harmonic transition-state theory on r2SCAN+rVV10//rev-vdW-DF2 run on H-transfer step from adsorbed CHC to the Ir(211) surface, CHC* → C2* + H* (remark: the same calculation in rev-vdW-DF2 missed its lab check on barriers) finished: log10 of the forward rate coefficient in s⁻¹ at 200 °C = 3.3, log10 of the forward rate coefficient in s⁻¹ at 300 °C = 5.1, log10 of the forward rate coefficient in s⁻¹ at 400 °C = 6.3, lg(k_rev/s⁻¹) at 300 °C, site-normalised, unit coverages = 4.7
harmonic transition-state theory on r2SCAN+rVV10//rev-vdW-DF2 run on reaction Mo(NH2)Cp2* → MoCp2* + NH2* on Mo/N-terminated β-Mo2N(001) (remark: the same calculation in rev-vdW-DF2 missed its lab check on barriers) finished: log10 of the forward rate coefficient in s⁻¹ at 200 °C = 8.4, log10 of the forward rate coefficient in s⁻¹ at 300 °C = 9.3, log10 of the forward rate coefficient in s⁻¹ at 400 °C = 9.9, lg(k_rev/s⁻¹) at 300 °C, site-normalised, unit coverages = 6.1
harmonic transition-state theory on r2SCAN+rVV10//rev-vdW-DF2 run on SiCl* dissociation to Cl* + Si* over Si-terminated Mo5Si3(110) (remark: the same calculation in rev-vdW-DF2 missed its lab check on barriers; the saddle is mainly another motion than the bond's breaking) finished: log10 of the forward rate coefficient in s⁻¹ at 200 °C = 1.2, log10 of the forward rate coefficient in s⁻¹ at 300 °C = 3.2, log10 of the forward rate coefficient in s⁻¹ at 400 °C = 4.6, lg(k_rev/s⁻¹) at 300 °C, site-normalised, unit coverages = 2.4
harmonic transition-state theory on r2SCAN+rVV10//rev-vdW-DF2 run on reaction Ru(CH3C(CH2)CHC(CH2)CH2)(EtCp)* → Ru(EtCp)* + CH3C(CH2)CHC(CH2)CH2* on Ru(10-15) (remark: the same calculation in rev-vdW-DF2 missed its lab check on barriers) finished: log10 of the forward rate coefficient in s⁻¹ at 200 °C = 11.3, log10 of the forward rate coefficient in s⁻¹ at 300 °C = 11.6, log10 of the forward rate coefficient in s⁻¹ at 400 °C = 11.8, lg(k_rev/s⁻¹) at 300 °C, site-normalised, unit coverages = -1.0
harmonic transition-state theory on rev-vdW-DF2 run on the reaction CH3CH(C)NCHC* → CH3C(C)NCHC* + H* on Ni(111) (remark: this method missed its lab check on barriers) finished: log10 of the forward rate coefficient in s⁻¹ at 200 °C = 8.9, log10 of the forward rate coefficient in s⁻¹ at 300 °C = 9.7, log10 of the forward rate coefficient in s⁻¹ at 400 °C = 10.3, lg(k_rev/s⁻¹) at 300 °C, site-normalised, unit coverages = 3.6
harmonic transition-state theory on RPBE//rev-vdW-DF2 run on reaction tmeda* → CH3N(CH3)CH2CHN(CH3)CH3* + H* on Al/Co-terminated CoAl(110), tmeda: tetramethylethylenediamine (remark: the barrier may be too low, as DFT didn't follow the whole path; the reactant is unbound in this method, so this means little) finished: log10 of the forward rate coefficient in s⁻¹ at 200 °C = 7.0, log10 of the forward rate coefficient in s⁻¹ at 300 °C = 8.1, log10 of the forward rate coefficient in s⁻¹ at 400 °C = 8.9
harmonic transition-state theory on optB88-vdW//rev-vdW-DF2 run on CC(O)CHC(C)O* → CHC(C)O* + CCO* on Rh(211) precovered with 5.6 O atoms/nm², A = 1.07 nm² (remark: the same calculation in rev-vdW-DF2 missed its lab check on clean surfaces' barriers; the layer rearranges into a higher form than its reference, and a lower one may exist; the search may have missed a lower arrangement of the layer) finished: log10 of the forward rate coefficient in s⁻¹ at 200 °C = 4.7, log10 of the forward rate coefficient in s⁻¹ at 300 °C = 6.3, log10 of the forward rate coefficient in s⁻¹ at 400 °C = 7.4, lg(k_rev/s⁻¹) at 300 °C, site-normalised, unit coverages = 3.0
harmonic transition-state theory on r2SCAN+rVV10//rev-vdW-DF2 run on reaction Ta(N(CH3)2)3(NH2)* → Ta(N(CH3)2)3(NH)* + H* on N-terminated ε-TaN(10-11) (remark: the same calculation in rev-vdW-DF2 missed its lab check on barriers) finished: log10 of the forward rate coefficient in s⁻¹ at 200 °C = 5.6, log10 of the forward rate coefficient in s⁻¹ at 300 °C = 7.0, log10 of the forward rate coefficient in s⁻¹ at 400 °C = 7.9, lg(k_rev/s⁻¹) at 300 °C, site-normalised, unit coverages = -6.7
harmonic transition-state theory on RPBE//rev-vdW-DF2 run on the reaction AlH(N(CH3)2)* → Al(N(CH3)2)* + H* on Al-terminated Al3Ta(110) finished: log10 of the forward rate coefficient in s⁻¹ at 200 °C = 4.8, log10 of the forward rate coefficient in s⁻¹ at 300 °C = 6.2, log10 of the forward rate coefficient in s⁻¹ at 400 °C = 7.2
harmonic transition-state theory on r2SCAN+rVV10//rev-vdW-DF2 run on dissociation of adsorbed cyclo[CH2CH2CH2CH2CH] into cyclo[CH2CH2CH2CHCH]* and H* on Si/Ti-terminated Ti5Si3(0001) (remark: the same calculation in rev-vdW-DF2 missed its lab check on barriers; run without spin, with rev-vdW-DF2's change with spin added; the program warned about an electronic state) finished: log10 of the forward rate coefficient in s⁻¹ at 200 °C = 5.0, log10 of the forward rate coefficient in s⁻¹ at 300 °C = 6.4, log10 of the forward rate coefficient in s⁻¹ at 400 °C = 7.4, lg(k_rev/s⁻¹) at 300 °C, site-normalised, unit coverages = -1.6
harmonic transition-state theory on r2SCAN+rVV10//rev-vdW-DF2 run on SiHCl3_ads → SiHCl2_ads + Cl_ads step on the Ru/Si-terminated surface of CsCl-type RuSi(110) (remark: the same calculation in rev-vdW-DF2 missed its lab check on barriers; it probably has a faster way to split; DFT didn't follow the whole path) finished: log10 of the forward rate coefficient in s⁻¹ at 200 °C = 5.0, log10 of the forward rate coefficient in s⁻¹ at 300 °C = 6.3, log10 of the forward rate coefficient in s⁻¹ at 400 °C = 7.2, lg(k_rev/s⁻¹) at 300 °C, site-normalised, unit coverages = -2.7, reactive sticking coefficient at 300 °C (log10) = -5.5
harmonic transition-state theory on r2SCAN+rVV10//rev-vdW-DF2 run on elementary step SiCl3* → SiCl2* + Cl* over the silicon-terminated (021) facet of C49-phase TiSi2 (axis convention a < c < b) (remark: the same calculation in rev-vdW-DF2 missed its lab check on barriers) finished: log10 of the forward rate coefficient in s⁻¹ at 200 °C = 6.8, log10 of the forward rate coefficient in s⁻¹ at 300 °C = 7.8, log10 of the forward rate coefficient in s⁻¹ at 400 °C = 8.5, lg(k_rev/s⁻¹) at 300 °C, site-normalised, unit coverages = 2.2
harmonic transition-state theory on rev-vdW-DF2 run on the reaction Al(CH2CHCH2)(N(CH3)2)2* → Al(N(CH3)2)2* + CH2CHCH2* on Al/Ir-terminated IrAl(110) (remark: this method missed its lab check on barriers) finished: log10 of the forward rate coefficient in s⁻¹ at 200 °C = 7.6, log10 of the forward rate coefficient in s⁻¹ at 300 °C = 8.7, log10 of the forward rate coefficient in s⁻¹ at 400 °C = 9.4, lg(k_rev/s⁻¹) at 300 °C, site-normalised, unit coverages = 2.2, reactive sticking coefficient at 300 °C (log10) = 0.0
harmonic transition-state theory on optB88-vdW//rev-vdW-DF2 run on reaction Mo((CH3)3CN)2(N(CH3)2)2* → Mo((CH3)3CN)2(N(CH3)2)* + N(CH3)2* on Mo(321) (remark: the same calculation in rev-vdW-DF2 missed its lab check on barriers) finished: log10 of the forward rate coefficient in s⁻¹ at 200 °C = 8.9, log10 of the forward rate coefficient in s⁻¹ at 300 °C = 9.3, log10 of the forward rate coefficient in s⁻¹ at 400 °C = 9.7, lg(k_rev/s⁻¹) at 300 °C, site-normalised, unit coverages = -13.2, reactive sticking coefficient at 300 °C (log10) = 0.0
harmonic transition-state theory on optB88-vdW//rev-vdW-DF2 run on CH3CH2C* dissociation to CH3CHC* + H* on Si-terminated IrSi(011) (cell axes ordered b < a < c) (remark: the same calculation in rev-vdW-DF2 missed its lab check on barriers) finished: log10 of the forward rate coefficient in s⁻¹ at 200 °C = 2.6, log10 of the forward rate coefficient in s⁻¹ at 300 °C = 4.4, log10 of the forward rate coefficient in s⁻¹ at 400 °C = 5.7, lg(k_rev/s⁻¹) at 300 °C, site-normalised, unit coverages = 3.8
harmonic transition-state theory on optB88-vdW//rev-vdW-DF2 run on CH2C* → CH2* + C* on Al/Sc-terminated Al3Sc(111) (remark: the same calculation in rev-vdW-DF2 missed its lab check on barriers) finished: log10 of the forward rate coefficient in s⁻¹ at 200 °C = -3.7, log10 of the forward rate coefficient in s⁻¹ at 300 °C = -0.7, log10 of the forward rate coefficient in s⁻¹ at 400 °C = 1.3